First-principles data

formula  space group  system  theory  remark  result
FeCu2Ga  Fm-3m  at 6 GPa  SevenNet-0 (machine-learned potential)  -  elastic constant C11 136.3 GPa; elastic constant C12 155.6 GPa; elastic constant C44 68.44 GPa
tetragonal Zr2InGe  P4/mmm  -  PET-OMat-S (machine-learned potential)  -  elastic constant C11 163.9 GPa; elastic constant C12 63.18 GPa; elastic constant C13 75.94 GPa; elastic constant C33 151.6 GPa; elastic constant C44 49.06 GPa
rhombohedral caustic potash  R3m  -  PBEsol  doubtful: the cell is unstable against strain in DFT  elastic constant C11 32.90 GPa; elastic constant C12 35.01 GPa; elastic constant C13 14.74 GPa; elastic constant C33 22.88 GPa; elastic constant C44 16.90 GPa
tetragonal HfTa2Zn3  P4/mmm  -  PBEsol  doubtful: the cell is unstable against strain in DFT  elastic constant C11 139.5 GPa; elastic constant C12 189.0 GPa; elastic constant C13 122.1 GPa; elastic constant C33 233.2 GPa; elastic constant C44 80.22 GPa
tetragonal Na2InAlSe4  I-4  -  PET-OMAD-S+D3(BJ) (machine-learned potential)  doubtful: it relaxed to a cell whose proportions differ from the given one's by over 8%  elastic constant C11 74.40 GPa; elastic constant C12 34.81 GPa; elastic constant C13 15.41 GPa; elastic constant C33 34.69 GPa; elastic constant C44 16.23 GPa
rhombohedral Pt2SiGe2  R3m  -  PET-OMAD-S (machine-learned potential)  -  elastic constant C11 114.0 GPa; elastic constant C12 90.62 GPa; elastic constant C13 72.18 GPa; elastic constant C33 157.9 GPa; elastic constant C44 -16.47 GPa
Pb2CdSeO6  Fm-3m  -  PBEsol  doubtful: the cell is unstable against strain in DFT  elastic constant C11 229.3 GPa; elastic constant C12 96.48 GPa; elastic constant C44 -100.5 GPa
rhombohedral KNi2IO6  R3  -  PBEsol  not the ground state; doubtful: the run may have ended in a false, metastable or unconverged electronic or spin state  elastic constant C11 1.35 GPa; elastic constant C12 -75.58 GPa; elastic constant C13 -143.7 GPa; elastic constant C33 -88.96 GPa; elastic constant C44 25.24 GPa; largest spin moment on one atom 1.529 μB